DFT results

PbRb₂S₂ (space group P2₁/c, #14) was studied in r2SCANh, where its net magnetic moment equals 0.00 μB per atom.
Mg₁₅Si (space group P-6m2, #187) was studied in r²SCAN, where its net magnetic moment equals 0.00 μB per atom.
Within r²SCAN, Co2Ni5 (space group C2/m) is found to have a net magnetic moment of 1.05 μB per atom.
Ti3Sn (space group Pm-3m) was studied in r²SCAN, where its net magnetic moment equals 1.00 μB per atom.
Within r²SCAN, cubic BAs (space group F-43m) is found to have a net magnetic moment of 0.00 μB per atom.
Ga₆Ba₅O₁₄ (space group Cmc2₁, #36) was studied in r2SCAN+rVV10, where its net magnetic moment equals 0.00 μB per atom.
MoBaF₇ (space group P2₁/c, #14) was studied in r2SCAN+U (remark: the magnetic order is undecided), where its net magnetic moment equals 0.11 μB per atom.
Th2NiSi2 (space group C2/m) was studied in r²SCAN, where its net magnetic moment equals 0.00 μB per atom.
SrBr₂·H₂O (space group Pnma, #62) was studied in r2SCAN+rVV10, where its net magnetic moment equals 0.00 μB per atom.
Within r²SCAN, ilmenite-type MnSnO3 (space group R-3) is found to have a net magnetic moment of 0.00 μB per atom.
IrNiSi (space group F-43m, #216) was studied in r²SCAN, where its net magnetic moment equals 0.00 μB per atom.
Within r²SCAN, CrZn₃N₄ (space group Pmn2₁, #31) is found to have a net magnetic moment of 0.00 μB per atom.
NbTi₅C₃ (space group C2/m, #12) was studied in r²SCAN (remark: the magnetic order is undecided), where its net magnetic moment equals 0.04 μB per atom.
KCu4Sb2 (space group R-3m) was studied in r²SCAN, where its net magnetic moment equals 0.00 μB per atom.
Within r²SCAN, GaNi₂Gd (space group Pnma, #62) (remark: the magnetic order is undecided) is found to have a net magnetic moment of 1.80 μB per atom.
ordered ZnSnAs₀.₅P₁.₅ (space group C2, #5) was studied in r²SCAN, where its net magnetic moment equals 0.00 μB per atom.